Computed values

formula, system, method, remark, distance between the two bonded oxygen atoms [angstrom], "highest local vibrational mode frequency of the defect (harmonic, frozen host) [1/cm]", mean Bader atomic charge QB of the specified O atoms [e]
interstitial O in amorphous InGaZnO4 of low density (5.53 g/cm³), "charge 0, as a peroxide ion, with O bonded to Ga at 1.91 Å, Zn at 2.02 Å, and O bonded to Zn at 1.90 Å, In at 2.20 Å", r2SCAN, a learned potential made the glass, 1.474, 902, -0.70
interstitial O2 molecule in a-InGaZnO of composition In:Ga:Zn = 3:2:1, "charge -2, as a peroxide ion, with O bonded to Ga at 1.93 Å, In at 2.23 Å, and O bonded to In at 2.13 Å, In at 2.25 Å", r2SCAN, a learned potential made the glass, 1.458, 906, -0.69
oxygen interstitial in a-In2O3, "charge 0, as a peroxide ion, with O bonded to In at 2.22 Å, In at 2.28 Å, In at 2.34 Å, and O bonded to In at 2.15 Å, In at 2.51 Å", r2SCAN, a learned potential made the glass, 1.474, 888, -0.71
interstitially incorporated O2 molecule in amorphous indium-gallium oxide (In:Ga molar ratio of 3:1), "charge 0, as a triplet O2 molecule, with O bonded to In at 2.64 Å, and O bonded to no metal", r2SCAN, a learned potential made the glass, 1.221, 1447, -0.10
an interstitial O2 molecule in amorphous Ga-Zn oxide (Ga:Zn = 2:1), "charge 0, as a triplet O2 molecule, with O bonded to no metal, and O bonded to Zn at 2.49 Å", r2SCAN, a learned potential made the glass, 1.214, 1525, -0.06
interstitial O2 molecule in a-InGaZnO of composition In:Ga:Zn = 2:1:1, "charge -1, as a superoxide ion, with O bonded to In at 2.36 Å, and O bonded to Zn at 2.19 Å, In at 2.42 Å", r2SCAN, a learned potential made the glass, 1.328, 1136, -0.39
interstitial O in amorphous In-Ga-Zn oxide (In:Ga:Zn = 5:1:6), "charge 0, as a peroxide ion, with O bonded to Zn at 2.05 Å, Zn at 2.16 Å, In at 2.22 Å, and O bonded to Zn at 1.94 Å, Zn at 2.24 Å, In at 2.32 Å, Zn at 2.46 Å", r2SCAN, a learned potential made the glass, 1.485, 867, -0.72
an interstitial O2 molecule in amorphous In-Zn oxide (In:Zn = 1:2), "charge -2, as a peroxide ion, with O bonded to Zn at 1.99 Å, In at 2.28 Å, and O bonded to Zn at 2.04 Å, Zn at 2.18 Å, Zn at 2.20 Å", r2SCAN, a learned potential made the glass, 1.472, 900, -0.71
self-trapped-hole peroxide center with net charge +2 in amorphous In-Zn mixed oxide ([In]:[Zn] = 1:3), "charge +2, as a peroxide ion, with O bonded to Zn at 1.98 Å, In at 2.18 Å, and O bonded to Zn at 2.01 Å, In at 2.34 Å, Zn at 2.43 Å", r2SCAN, a learned potential made the glass; the holes would rather be in the valence band, 1.543, 764, -0.72
self-trapped holes (a peroxide at charge +2) in amorphous In-Ga oxide (In:Ga = 1:1), "charge +2, as a peroxide ion, with O bonded to In at 2.23 Å, and O bonded to Ga at 1.88 Å, Ga at 1.98 Å", r2SCAN, a learned potential made the glass, 1.501, 811, -0.69
interstitial O2 molecule in a-InGaZnO of composition In:Ga:Zn = 1:3:6, "charge -1, as a superoxide ion, with O bonded to Zn at 2.08 Å, Ga at 2.32 Å, and O bonded to Ga at 2.21 Å", r2SCAN, a learned potential made the glass, 1.321, 1190, -0.41
interstitial O2 molecule in a-InGaZnO of composition In:Ga:Zn = 3:1:1, "charge 0, as a triplet O2 molecule, with O bonded to In at 2.59 Å, and O bonded to no metal", r2SCAN, a learned potential made the glass, 1.215, 1487, -0.08